1. a-InGaZnO (In:Ga:Zn = 1:4:1), Ga atom (bonded to 5 O; 2.53 Å from the defect) at interstitial H (charge +1; as a hydroxyl; nearest metals Ga at 2.5 Å, Ga at 2.5 Å, Ga at 2.8 Å, Ga at 2.8 Å and In at 3.0 Å): HSE06 on r2SCAN geometries (remark: such values missed their lab check; a learned potential made the glass) gallium-71 quadrupolar coupling C_Q -24.7 MHz
2. amorphous InGaO_x (In/Ga = 3/1), O atom (bonded to 3 In and 1 Ga; 2.57 Å from the defect) at an O vacancy (charge +2; the missing O was bonded to 2 In and 2 Ga; nearest metals Ga at 2.0 Å, Ga at 2.1 Å, In at 2.6 Å, In at 2.7 Å and In at 3.6 Å): r2SCAN meta-GGA (remark: such values missed their lab check; a learned potential made the glass) C_Q(¹⁷O) -2.49 MHz, asymmetry η$_Q$ of the quadrupole coupling tensor 0.62
3. amorphous In-Zn oxide (In:Zn = 2:1), O atom (bonded to 3 In at 2.06 to 2.14 Å), defect-free, quenched sample 8: r2SCAN with semicore states (remark: such values missed their lab check; a learned potential made the glass) C_Q(¹⁷O) 4.92 MHz
4. V_O near the a-La$_2$O$_3$/a-SiO$_2$ interface, d = 0.3 Å from interface 1 into a-SiO$_2$, first shell 2 La / 1 Si: HSE06 hybrid DFT (remark: one site in one model) spin-only total magnetic moment of the supercell, charge state +2 0.00 μ_B, minimum Si-La distance across the vacancy (q = +2) 3.96 angstrom
5. substrate-free HfO$_2$ film 6 cation layers thick, cut parallel to the (001) plane of the tetragonal P42/nmc crystal, 3.6 × 3.6 × 5.2 Å cell setting, +3% equibiaxial strain, adsorbate-free: r2SCAN+rVV10 (remark: not checked against measurements; it may have no barrier to the lower form; only metastable; the k-mesh can miss a band edge) mean IE of the two faces 7.41 eV, E$_{vac}$ − E$_{CBM}$ averaged over both faces 3.05 eV, calculated energy gap (counting any surface states) 4.36 eV
6. clean Si(001)-2×1, with its top two layers of Ge, band of the As-H stretch of AsH2 bonded to Ge (2 modes per cell) at the reacting site after the step AsH3(g) → AsH2* + H* (at the two atoms of one dimer (bare Ge and bare Ge)), cell area 2.4 nm²: r2SCAN+rVV10 (remark: the product may have lower forms) mean internuclear distance r of the bonds taking part in the stretch 1.525 angstrom, longitudinal interatomic force constant (Cartesian IFC) of the bond 16.3 eV/Å²
7. surface step HI* + O* → OH* + I* on tetragonal MoSi$_2$(110) (mixed Mo/Si termination): harmonic transition-state theory on RPBE//rev-vdW-DF2 log10 of the forward rate coefficient in s⁻¹ per surface site at 200 °C, for unit coverages of the reactants 11.8, log10 of the forward rate coefficient in s⁻¹ per surface site at 300 °C, for unit coverages of the reactants 11.8, log10 of the forward rate coefficient in s⁻¹ per surface site at 400 °C, for unit coverages of the reactants 11.9, log₁₀(k_−1/s⁻¹), reverse step, per site with θ = 1 for each reacting adsorbate, T = 300 °C 6.0
8. CuAu-type In$_{0.5}$Ga$_{0.5}$As, vacancy-S pair (VAs–SAs), In and Ga in alternate (001) planes (the real alloy is mostly random), charge 0, C1 symmetry, atom: the defect's S, with 2 Ga and 1 In as neighbours: r2SCAN meta-GGA on-site force constant along the stiffest axis (all other atoms fixed) 7.72 eV/Å², on-site force constant along the intermediate principal axis (all other atoms fixed) 6.72 eV/Å², smallest eigenvalue of the on-site force-constant matrix with all other atoms held fixed 3.76 eV/Å²
9. a shorted capacitor of wurtzite Al0.67Sc0.33N (0001) between Ti-ended TiN(111) electrodes, 8 cation planes thick, ordered alloy with zigzag chains of the rarer cation, rock-salt TiN strained to fit the film, abrupt single-domain model, with Nb in place of the metal of the electrode's first plane at its top interface, polarized toward the top interface: PBEsol on r2SCAN+rVV10 geometries (remark: the same calculation in HSE06 missed its lab check; the electrode is strained by up to 5.6%) Schottky barrier for electrons Φ$_{Bn}$ (P away from the contact) 0.52 eV, conduction-band offset from the electrode Fermi level (P toward the interface) 1.39 eV, E$_F$ − E$_V$ at the interface that the polarisation points away from 2.37 eV, hole Schottky barrier height with polarization pointing toward the interface 1.50 eV
10. VN (space group P-6m2), Cr migration by the vacancy mechanism, on V's site, paired with a vacancy of V: r2SCAN meta-GGA net Bader charge of the Cr atom in the transition state 1.48 e, μ(Cr) at the transition state 1.96 μ_B, relaxation volume at the saddle point 1.0 Å³, shortest Cr-N interatomic distance at the saddle point 1.84 angstrom, shortest Cr-V interatomic distance at the saddle point 2.25 angstrom
11. V substituting for Mo in amorphous MoN, averaged over the different sites: PBEsol on r2SCAN geometries (remark: not checked against measurements; a learned potential made the glass; only 2 sites gave a value; sites were chosen for an easy hop of the host's atom) binding energy to a neighboring Mo vacancy (positive = attractive) -0.14 eV, E$_a$(vacancy hop) − E$_a$(Mo self-hop), from barrier difference minus vacancy binding 0.05 eV
12. gas-phase dissociation SeCl(OSiMe3) → SeCl + OSiMe3: PBE0-D3(BJ)//ωB97X-D3(BJ) (remark: not checked against measurements) dissociation energy at 0 K 2.76 eV
13. Al diffusion along the coincidence interface of Cu(111) with Ti(0001), matched at 4:3 surface cells, rotated by 30°, Ti strained by -0.6% and -0.6%: RPBE (remark: the same calculation in r2SCAN missed its lab check; an idealized interface; may depend on the cell's width) E$_{seg}$ relative to the most stable bulk Cu site (negative = bound) -0.05 eV
14. amorphous InZnO_x (In/Zn = 5/1), In atom (bonded to 4 O at 2.04 to 2.17 Å), quenched sample no. 4, free of defects: r2SCAN with semicore states (remark: such values missed their lab check, which had only other elements; a learned potential made the glass) nuclear quadrupole interaction constant C_Q(¹¹⁵In) -329 MHz
15. clean Ir(111) surface, band of the C-C stretch of CH bonded to two C and Ir (mixed with the bend of CH bonded to two C and Ir; the highest in wavenumber of 3 such; one mode per cell) at the reacting site after the step RuCp2 → Ru(C5H5)* + C5H5*, cell area 1.0 nm²: rev-vdW-DF2 (remark: not checked against measurements; the product may have lower forms) out-of-plane IR intensity per cell 0.3 km/mol
16. cubic boron monoarsenide (space group F$\bar{4}$3m), Au$_{\mathrm{i}}$ migration, path: the lowest for long-range travel, charge +1: HSE06 hybrid DFT (remark: not checked against measurements) diffusion barrier 0.76 eV, volume of migration, defined as +∂E$_m$/∂p 4.8 Å³, strain derivative of the migration barrier for biaxial strain in the (001) plane (tensile positive), minimum over orientations -99 meV/%, maximum ∂E$_m$/∂ε$_{biax}$ over orientations, (001) plane, tensile strain positive -1 meV/%, minimum strain derivative of the migration barrier over orientations, uniaxial stress along [110] (tensile strain positive) -115 meV/%, max. dE_m/dε over orientations (uniaxial stress ∥ [110], tensile ε > 0) 115 meV/%
17. BN (space group F-43m), vacancy of N next to interstitial H, charge +1, spin 1/2, about C3v symmetry, nucleus: H with 1 B at 1.22 Å, part of the defect and with the most spin: HSE06 hybrid DFT A$_{iso}$(¹H) 130 MHz, ¹H dipolar hyperfine coupling T (A∥ = a$_{iso}$ + 2T) 28.5 MHz, N↑ − N↓ in the atom's Voronoi cell 0.166 electrons, net s-electron spin within the atom's projector augmented-wave sphere 0.033 electrons, l = 1 component of the spin population in the atom's PAW sphere 0.019 electrons
18. ferroelectric LiNbO3 (space group R3c), B on Li's site: HSE06 hybrid DFT (remark: the host's gap is unsure) (2+/+) defect level below the bottom of the conduction band 0.84 eV
19. amorphous InZnO_x (In/Zn = 1/5), O atom (bonded to 1 In and 3 Zn; 3.13 Å from the defect) at an O vacancy (charge 0; the missing O was bonded to 4 Zn; nearest metals Zn at 1.7 Å, Zn at 1.7 Å, Zn at 1.8 Å, Zn at 2.4 Å and Zn at 3.2 Å): r2SCAN meta-GGA (remark: such values missed their lab check; a learned potential made the glass; the sign means little, as η is near 1) C_Q(¹⁷O) 1.85 MHz, asymmetry η$_Q$ of the quadrupole coupling tensor 0.97
20. OH adsorbed on chlorinated α-Al2O3(0001), with 5.1 terminal Cl and 5.1 bridging OH per nm², non-dissociative adsorption, θ = 0.73 nm⁻²: r2SCAN+rVV10 deformation energy of the substrate 1.71 eV, adsorbate distortion energy 0.00 eV, interaction energy (E$_{int}$) of the distorted fragments, adsorbate and surface -3.07 eV, nonlocal dispersion component of E$_{ads}$ -0.13 eV, ΔZPE_ads 0.13 eV, largest harmonic wavenumber of the adsorbed species 3803 cm⁻¹
21. a Ge vacancy near the interface of Al2O3 on Ge(001), 4.7 Å into the Ge from interface 1, the upper (001) face of Ge against Al2O3, at a site bonded to 4 Ge: HSE06 hybrid DFT (remark: one site in one model; one charge is only metastable; not converged with the cell's size; this method missed its lab check) E − E$_v$ of Ge for the vertical +1 → 0 transition -0.19 eV, relaxation energy after the vertical transition from charge +1 to 0 0.17 eV, ΔQ between the relaxed geometries of charge states +1 and 0 4.0 amu^½ Å
22. a-InGaZnO (In:Ga:Zn = 1:3:2), O atom (bonded to 1 Ga and 3 Zn; 3.38 Å from the defect) at interstitial H (charge -1; as H on metal; nearest metals Zn at 1.6 Å, Ga at 1.9 Å, Ga at 2.7 Å, Zn at 2.7 Å and Zn at 3.6 Å): r2SCAN meta-GGA (remark: not checked against measurements; a learned potential made the glass; usually not the lowest form at this charge; without the cell's charged background, about 0.2 eV higher per unit of positive charge; with the core hole its sign may differ) ΔE$_B$(O 1s, initial state) with respect to the pristine-film O average -0.02 eV, ΔE$_B$(O 1s, initial state) with respect to the same site in the defect-free cell 0.15 eV
23. a-InGaZnO (In:Ga:Zn = 1:1:4), Zn atom (bonded to 4 O; 3.24 Å from the defect) at an O vacancy (charge 0; the missing O was bonded to 1 Ga and 2 Zn; nearest metals Ga at 1.5 Å, Zn at 1.7 Å, Zn at 2.2 Å, Zn at 3.1 Å and Zn at 3.2 Å): HSE06 on r2SCAN geometries (remark: such values missed their lab check; a learned potential made the glass; the sign means little, as η is near 1) ⁶⁷Zn C_Q 15.8 MHz
24. surface reaction SiHCl$_3$_ads → SiHCl$_2$_ads + Cl_ads on single-crystal Rh(100): harmonic transition-state theory on r2SCAN+rVV10//rev-vdW-DF2 (remark: the same calculation in rev-vdW-DF2 missed its lab check on barriers; it probably has a faster way to split; further bonds break past the saddle) log10 of the forward rate constant in s⁻¹ at 200 °C 11.4, log10 of the forward rate constant in s⁻¹ at 300 °C 11.6, log10 of the forward rate constant in s⁻¹ at 400 °C 11.7, log₁₀(k_−1/s⁻¹), reverse step, per site with θ = 1 for each reacting adsorbate, T = 300 °C -8.8, common logarithm of the reaction probability per molecule striking the surface from the gas at 300 °C 0.0